- Ni4GeSi3 (space group #6), shear strain of +1.5% between the [100] and [001] directions: PBE mean nearest-neighbour distance 2.305 Å, shortest Si–neighbor distance in the first coordination shell 2.278 Å, largest Si–ligand distance in the first coordination shell 2.751 Å
- Ge2Sn (space group #139): GFN1-xTB (tight binding) V/N 17.8 Å³ per atom
- Ba2HfO4 (space group I4/mmm), at 4 GPa: PBE cell parameter a 4.149 Å, lattice parameter c 13.45 Å, crystal density 7.414 g cm⁻³, mean nearest-neighbour distance 2.243 Å
- HfSiO4 (space group #216), +1% (001) biaxial strain: PBE static dielectric constant κ 3.9; vs experiment: unstrained HfSiO4 (amorphous): static permittivity 11